| compound | symmetry | functional | remark | formation energy [eV/atom] |
|---|---|---|---|---|
| Be<sub>2</sub>SnPbBi<sub>4</sub> | I-4, No. 82 | r²SCAN | - | 0.18 |
| Ag<sub>2</sub>P<sub>2</sub>S<sub>7</sub> | C2/m, No. 12 | HSE | doubtful: it includes the strain energy of another functional's geometry | 0.12 |
| ordered Hf<sub>0.5</sub>Ti<sub>0.5</sub>Te<sub>2</sub> | Imma, No. 74 | PET-OMat-S (machine-learned potential) | doubtful: it includes the strain energy of another functional's geometry | -0.72 |
| Au<sub>2</sub>LiSb | P4/mmm, No. 123 | RPA@r²SCAN | - | -0.19 |
| Lu<sub>2</sub>AlNbO<sub>7</sub> | Cm, No. 8 | MACE-MPA-0 (machine-learned potential) | - | -3.37 |
| SrCd<sub>3</sub>Au<sub>4</sub> | P3m1, No. 156 | PET-OMAD-S (machine-learned potential) | - | -0.28 |
| Ti3IrN | Pm-3m | HSE | doubtful: it includes the strain energy of another functional's geometry | -1.27 |
| MnAu<sub>6</sub>Cd | C2/m, No. 12 | MS1 | doubtful: it includes the strain energy of another functional's geometry | -0.20 |
| YScGa<sub>6</sub> | P4/mmm, No. 123 | PET-MAD-S 1.6 (machine-learned potential) | - | -0.53 |
| Fe2OsB3 | R32 | RPA@r²SCAN | - | -0.08 |
| K<sub>3</sub>Ag<sub>2</sub>AuAs<sub>2</sub> | P1, No. 1 | PET-OMat-S (machine-learned potential) | - | -0.41 |
| KCoO<sub>2</sub> | P6<sub>3</sub>/mmc, No. 194 | mBEEF | - | -1.49 |